Formula, Symmetry, Case, Theory, Formation energy per atom [eV/atom]
BaCu4N2, P-1, no spin, r2SCAN, -0.14
Cu6PbO8, Fm-3m, -, r2SCAN+U+rVV10, -0.82
NbRhF8, P2221, -, r2SCAN+rVV10, -2.74
ScSi3N5, Pnma, -, r2SCAN, -1.41
Pd5Te4, C2/m, -, r2SCAN+rVV10, -0.25
Ag2CoGe2Te5, P-3, -, r2SCAN+rVV10, -0.01
Ti3RuGa2Ge3, P21, -, r2SCAN, -0.47
PtBi2O6, P-31c, -, r2SCAN+rVV10, -1.01